Calculated properties

formula & system & theory & remark & lg(k/s⁻¹) for the reaction starting from the adsorbed state, 250 °C \\
\hline
bare TiN(100) surface & reaction [C6H6N]* + Zr(NMe2)4 → NMe2* + [C6H6N]Zr(NMe2)3 (Zr(NMe2)4 = tetrakis(dimethylamido)zirconium) at a full inhibitor layer of aniline (bound by aniline → C6H6N* + ½ H2; 4.5 per nm²), cell footprint 1.78 nm², gas pressure set to 10 Pa & transition-state theory on optB88-vdW//r2SCAN+rVV10 & not checked against measurements; from a constrained structure, not a true saddle; its electronic state is in doubt; with estimated vibrations & -32.9 \\
clean Mo(110) & reaction Ru(tmm)(CO)3 → C7H5O3Ru* + H* (by C-H scission; Ru(tmm)(CO)3 = tricarbonyl(trimethylenemethane)ruthenium) at a full inhibitor layer of butanethiol (bound by BuSH → C4H9S* + ½ H2; 5.9 per nm²), cell footprint 1.54 nm², gas pressure set to 10 Pa & transition-state theory on rev-vdW-DF2//r2SCAN+rVV10 & not checked against measurements; from a constrained structure, not a true saddle; the inhibitors move aside, over an unknown barrier; with estimated vibrations & -24.0 \\
hydroxylated (-111) surface of monoclinic ZrO$_2$, with 4.5 bridging OH groups per nm² & reaction C3H9Si* + H2 → C3H10Si + H* at a full inhibitor layer of (dimethylamino)trimethylsilane (bound by SiMe3(NMe2) + H* → SiC3H9* + C2H7N; 3.0 per nm²), cell footprint 1.33 nm², gas pressure set to 10 Pa & transition-state theory on optB88-vdW//r2SCAN+rVV10 & r2SCAN+rVV10 missed its lab check on layers' densities and losses; with estimated vibrations & -12.2 \\
a-SiO$_2$ with an OH site density of 4.1 sites/nm² & reaction O-H* + RuO4 → O-RuO3(OH)* at a full inhibitor layer of benzotriazole (bound by benzotriazole + OH* → C6H4N3* + H2O; 2.1 per nm²), cell footprint 1.45 nm², gas pressure set to 10 Pa & transition-state theory on HSE06-D3(BJ)//r2SCAN+rVV10 & not checked against measurements; its electronic state is in doubt; one patch of a glass that a learned potential made; the slab has a lower form; with estimated vibrations & -4.7 \\
amorphous Si3N4 with 4.3 F and 4.3 NH per nm² & reaction F* + aniline → NHPh* + HF, 1.16 nm² cell, gas at 10 Pa & transition-state theory on ωB97M-V//r2SCAN+rVV10 & r2SCAN+rVV10 missed its lab check on sticking probabilities; its edge-sharing tetrahedra may be unusually reactive; one patch of a glass that a learned potential made; the slab has a lower form; with estimated vibrations & -1.9 \\
Cu2O(100) with 5.6 bridging OH per nm² (a model of copper's native oxide) & reaction O-H* + Ru(tmm)(CO)3 → O-Ru(CO)3(tmm·H)* (Ru(tmm)(CO)3 = tricarbonyl(trimethylenemethane)ruthenium) at a full inhibitor layer of 3-hexyne (bound by hexyne + H* → C6H11*; 2.8 per nm²), 1.43 nm² cell, gas at 10 Pa & transition-state theory on HSE06-D3(BJ)//r2SCAN+rVV10 & not checked against measurements; with estimated vibrations & -18.0 \\
noncrystalline Al$_2$O$_3$ having OH at an areal density of 7.2 per nm², plus the surface species produced by O-H* + Ru(PhEt)(Et-chd) → O-Ru(PhEt)(Et-chd·H)* & reaction Ru(PhEt)(Et-chd·H)* + H2 → RuH(PhEt)* + Et-chd·H2, cell footprint 1.11 nm², gas pressure set to 10 Pa & transition-state theory on HSE06-D3(BJ)//r2SCAN+rVV10 & not checked against measurements; a higher saddle may lie on the way; a lower path may exist; its electronic state is in doubt; one patch of a glass that a learned potential made; the slab has a lower form; with estimated vibrations & -2.9 \\
clean W(110) & reaction [C5H14NSi]* + Ta(NtBu)(NMe2)3 → NMe2* + [C5H14NSi]Ta(NtBu)(NMe2)2* (Ta(NtBu)(NMe2)3 = (tert-butylimido)tris(dimethylamido)tantalum) at a full inhibitor layer of (dimethylamino)trimethylsilane (bound by SiMe3(NMe2) → SiC5H14N* + ½ H2; 2.0 per nm²), cell footprint 1.48 nm², gas pressure set to 10 Pa & transition-state theory on rev-vdW-DF2//r2SCAN+rVV10 & not checked against measurements; from a constrained structure, not a true saddle; with estimated vibrations & -16.8 \\